Simulation summary

DFT (PBEsol) predicts that W2CrMn [Fm-3m] has a lowest optical phonon frequency at Γ (imaginary shown as negative) of 160.4 cm⁻¹.
MACE-MPA-0 (machine-learned potential) predicts that Ta7Si [I4/mmm] has a lowest optical phonon frequency at Γ (imaginary shown as negative) of 53.39 cm⁻¹.
PET-OMAD-S (machine-learned potential) predicts that V3Pb [Cmcm] has a lowest optical phonon frequency at Γ (imaginary shown as negative) of 81.42 cm⁻¹.
DFT (PBEsol) predicts that Hf5C4O [R-3m] has a lowest optical phonon frequency at Γ (imaginary shown as negative) of 65.83 cm⁻¹.
MACE-MPA-0 (machine-learned potential) gives CaIr2In2 [I4/mmm] (initial structure: Fmmm) a lowest optical phonon frequency at Γ (imaginary shown as negative) of 66.45 cm⁻¹.
MACE-MPA-0 (machine-learned potential) predicts that ZrIr3Ge2Si2 [Pm] has a lowest optical phonon frequency at Γ (imaginary shown as negative) of 56.02 cm⁻¹.
PET-OMat-S (machine-learned potential) gives Y2IrCu3 [R-3m] a lowest optical phonon frequency at Γ (imaginary shown as negative) of 97.36 cm⁻¹.
PET-OMat-S (machine-learned potential) predicts that TlMnOSe [P4/nmm] has a lowest optical phonon frequency at Γ (imaginary shown as negative) of -48.81 cm⁻¹.
PET-OMat-S (machine-learned potential) predicts that Sc4Pt2PdLi [R-3m] has a lowest optical phonon frequency at Γ (imaginary shown as negative) of 63.26 cm⁻¹.
r2SCAN meta-GGA predicts that ordered Cs1.5Na0.5PdH2 [Amm2] has a lowest optical phonon frequency at Γ (imaginary shown as negative) of -122.1 cm⁻¹.
DFT (PBEsol) gives EuCoRh4P2 [Immm] a lowest optical phonon frequency at Γ (imaginary shown as negative) of 96.96 cm⁻¹.
MACE-MPA-0 (machine-learned potential) predicts that Mo4Rh8Co3Ru [Cm] has a lowest optical phonon frequency at Γ (imaginary shown as negative) of 110.9 cm⁻¹.